Calculated properties

Crystal  Symmetry  System  experimental value  Theory  Work function [eV]
hcp Al  P63/mmc  (10-10) surface, 9.9 Å film  Al (α-Al, fcc, Fm-3m): work function 4.28 eV  PBEsol  4.3
AgAl3  C2/m  (010) surface, 8.9 Å film  -  PBE+D3(BJ)  4.1
Ta5Nb  P2/m  (100) surface, 5.7 Å film  -  PBE  3.2
TaN (101̄0)  No. 189  15.1 Å slab  TaN (phase not stated): work function 4.3 eV (film, approximate, gate metal)  PBE  3.9